zinc-blende Si₀.₅Ge₀.₅ (space group F4̄3m), carbon–vacancy complex (CSi–VSi), an ordered alloy, charge -1, spin 1/2, about Cs symmetry, nucleus: Ge with 3 Si at 2.41 to 2.44 Å, with the most spin, mean of 2 alike by PBEsol on HSE06 geometries (remark: the ground state is unsure; may be spin-contaminated; the isotropic part lacks core polarization) → isotropic hyperfine coupling A_iso of the ⁷³Ge nucleus -107 MHz, ⁷³Ge dipolar hyperfine constant T (A∥ = a_iso + 2T) -7.69 MHz